| compound | system | theory | remark | kinetic energy of the departing fragment along the normal (at 172.72 fs) [eV] | kinetic energy of the departing fragment along the normal (at 271.72 fs) [eV] | kinetic energy of the departing fragment along the normal (at 316.24 fs) [eV] | kinetic energy of the departing fragment along the normal (at 365.6 fs) [eV] |
|---|---|---|---|---|---|---|---|
| initially bare monoclinic HfO2(-111), then modified (O replaced by 2 Br: 3.1 per nm²) | recoil ejection of Hf from the surface, kick along the outward normal to the Hf atom, which has 5 Hf-O and 2 Hf-Br bonds to the surface and lies 2.43 Å below the highest atom, 1.31 nm² cell at 0 K, one trajectory after a recoil of 18.24 eV, the departing fragment being the kicked atoms with any ligands that hung on them, less any that have broken away | r2SCAN molecular dynamics | may be off, as the trajectory didn't conserve energy well | 0.39 | 0.72 | 1.39 | 0.82 |